First-principles data

amorphous Ta₂O₅ slab terminated with OH at an areal density of 4.7 nm⁻², etch step HF(g) → F (on 1 Ta) + H (on 1 OH) (HF splitting its H-F bond, starting over Ta and O), 1.27 nm² surface cell; r²SCAN+rVV10 (remark: one patch of a glass that a learned potential made; the surface is metastable, as it has a lower form; charges from the smooth valence density); total Bader charge of the atoms that came from the gas (at the transition state): -0.06 e; total Bader charge of the atoms that came from the gas (with the products adsorbed): -0.02 e
otherwise H-covered 4H-SiC(11-20), reaction CH3Cl(g) → CH3* + Cl* (dissociative adsorption; CH3 goes to the C atom and Cl to the Si atom) at two bonded surface atoms (bare Si and bare C), 1.07 nm² cell; r²SCAN+rVV10 (remark: charges from the smooth valence density); total Bader charge of the atoms that came from the gas (at the transition state): -0.32 e; total Bader charge of the atoms that came from the gas (with the products adsorbed): -0.74 e
bare α-Al2O3(0001), reaction SiCl4 → SiCl3* + Cl* (dissociative adsorption), 1.37 nm² supercell; r²SCAN+rVV10 (remark: charges from the smooth valence density); total Bader charge of the atoms that came from the gas (at the transition state): -0.09 e; total Bader charge of the atoms that came from the gas (with the products adsorbed): -0.07 e
clean InAs(110) surface, etch step CH3F(g) → CH3 (on 1 As) + F (on 1 In) (CH3F breaking its C-F bond), 1.57 nm² surface cell; r²SCAN+rVV10 (remark: charges from the smooth valence density); total Bader charge of the atoms that came from the gas (at the transition state): -0.28 e; total Bader charge of the atoms that came from the gas (with the products adsorbed): -0.88 e